## solid Fe(C16H21N) (C16H21N has SMILES CCCCN(Cc1ccc[cH-]1)C[c-]1cccc1), molecular crystal, space group P21/c, 4 formula units per primitive cell
r2SCAN+rVV10//rev-vdW-DF2 results
remark: the same calculation in rev-vdW-DF2 missed its lab check on differences between like compounds
vibrationless sublimation energy Δ_subE at 0 K: 119.5 kJ/mol
heat of sublimation at 298 K (approximated as static energy − 2RT): 114.6 kJ/mol

## initially bare tetragonal SrTiO3(001), TiO2-ended, after replacing 2.5 O per nm² by S, 1.21 nm² slab cell
HSE06//r2SCAN+rVV10 results
remark: a rebuilt layer, which a real surface needn't reach
valence band maximum of the slab's upper half relative to vacuum: -6.60 eV
conduction band minimum of the slab's upper half relative to vacuum: -3.27 eV

## otherwise clean Ge(001)-2×1, reaction SbH2* → SbH* + H* (decomposition of an adsorbed fragment; the group's H moves to a surface Ge atom that is bonded to its site, and its Sb atom bonds to a surface Ge atom that is bonded to its site) at neighbouring atoms of two dimers in one row (Ge-SbH2 and Ge-H), 2.56 nm² cell
transition-state theory on r2SCAN+rVV10 results
remark: this method missed its lab check on barriers; a state with two lone dangling bonds may have a lower, spin-polarized form
log10 k (k in s⁻¹) at 300 °C: 10.8
log10 k (k in s⁻¹) at 400 °C: 11.0
log10 k (k in s⁻¹) at 500 °C: 11.1

## F-terminated wurtzite ZnO(10-10) with 11.9 F/nm², ligand transfer F* + BI3 → I* + BFI2, which hands I to a top Zn atom (originally bonded to 4 F and 1 O), 1.34 nm² slab cell
rev-vdW-DF2//r2SCAN+rVV10 results
remark: not checked against measurements; the surface is metastable, as it has a lower form
adsorption energy E_ads prior to reaction, with negative values for exothermic adsorption: -1.16 eV
E(adsorbed products) − E(separated reactants): -1.25 eV
net reaction energy including product desorption, relative to the separated reactants, for the lowest-energy surface form found: -1.57 eV

## Rh atom inserted into amorphous GeSe, charge state q = +1, electron chemical potential at midgap, average over the cells' most stable sites
r2SCAN results
remark: not checked against measurements; a learned potential made the glass
heat of solution relative to bulk Rh: -0.88 eV
E_sol (ref. free Rh atom): -6.29 eV

## MoSi2 growth on Si-terminated h-MoSi2(10-11) by thermal ALD with sequential MoF6 and SiH3N(CH3)2 pulses, doses: 10 Pa for 2 s then 100 Pa for 10 s, with 5 s purges
a mean-field microkinetic model on rev-vdW-DF2 (worse than guessing on published processes) results
remark: this model missed its lab check; saturation is unsure, as dense layers rebuild the surface; self-limited growth, with solid C favoured; the amount may depend on the film's assumed reach
net Mo gain per ALD cycle at a substrate temperature of 400 °C: 6.8 atoms/nm²
net Si gain per ALD cycle at a substrate temperature of 400 °C: 14 atoms/nm²

## reaction Al(iPr-amd)I2* → Al(iPr-amd)I* + I* on Al/Cu-terminated θ-CuAl2(101), iPr-amd: N,N'-diisopropylacetamidinate
harmonic transition-state theory on RPBE//rev-vdW-DF2 results
log10 of the reverse rate constant in s⁻¹ at 300 °C, per site at unit coverages: 7.2
log10 of the reaction probability per gas-surface collision at 300 °C: -13.7

## HfSiO4 in I4_1/amd, complex formed by F substituting for O and Y substituting for Hf (F_O–Y_Hf), charge -1, spin 1/2, about Cs symmetry, nucleus: O with 1 Si at 1.63 Å and 2 Hf at 2.10 to 2.16 Å, 1.63 Å from the atom with the most spin
HSE06 results
remark: this charge is never the stable one
isotropic ¹⁷O HFCC: -96.5 MHz
axial component of the ¹⁷O hyperfine tensor, (A∥ − A_iso)/2: -10.1 MHz
oxygen-17 quadrupole coupling constant (QCC): -2.53 MHz
quadrupolar asymmetry parameter η_Q: 0.62
local spin population from Voronoi analysis: 0.073 electrons
atomic s spin population ρ_s (PAW sphere): 0.010 electrons

## a shorted capacitor of monoclinic (P21/c) Hf0.5Zr0.5O2 (001) between Pt(110) electrodes, 8 cation planes thick, ordered alloy, clamped to the polar phase's lattice, twofold axis a along the polar phase's long axis, fcc Pt strained to fit the film, abrupt single-domain model
HSE06 band edges on the r2SCAN+rVV10 line-up results
remark: this method missed its lab check; the electrode is strained by up to 5.7%; an electrode reconstructed
n-type Schottky barrier height Φ_Bn (mean of the two interfaces): 2.35 eV
mean Schottky barrier for holes at the two interfaces: 3.10 eV

## HfO2 in Pca21, Mg on Hf's site, net spin 0 μB at charge 0 and 1 μB at charge -1
DD-r2SCAN results
remark: one charge is never the lowest (negative U)
(0/-1) acceptor level above the valence band: 1.84 eV
(0/-1) acceptor level below the conduction band: 5.03 eV

## reaction Ru(cyclo[CCHCHCHCHCH])(chd)* → Ru(chd)* + cyclo[CCHCHCHCHCH]* on Ru(0001) precovered with 7.5 CO per nm², 1.59 nm² cell, chd: 1,3-cyclohexadiene
r2SCAN+rVV10//rev-vdW-DF2 results
remark: the same calculation in rev-vdW-DF2 missed its lab check on clean surfaces' barriers; an adsorbate's ring lies on the surface, and has nearly left its metal
energy barrier for the surface reaction from the adsorbed initial state: 0.55 eV

## shorted metal-ferroelectric-metal structure of Pca2_1 Hf0.5Zr0.5O2(001) with O-terminated IrO2(100) as top and bottom electrodes, 8 cation planes thick, ordered alloy, rutile IrO2 strained to fit the film, abrupt single-domain model, polarization counted from cubic fluorite, with 1/2 O added and 1/2 H added for each outermost cation at its top interface, polarized away from the top interface
TASK on r2SCAN+rVV10 geometries results
remark: not checked against measurements
out-of-plane electric field E_z inside the film (negative if antiparallel to P): -13.0 MV/cm